| crystal | theory | ZPE change on adsorption [eV] | net charge of the adsorbed species by Bader analysis [e] | work-function difference between the surface with and without the adsorbate, one adsorbate per 1.93 nm² [eV] | highest harmonic wavenumber of the adsorbate [1/cm] |
|---|---|---|---|---|---|
| Ni(EtCp)2 adsorbed on Al-terminated Ni2Al3(10-11) | rev-vdW-DF2 | 0 | -1.25 | 0.11 | 3149 |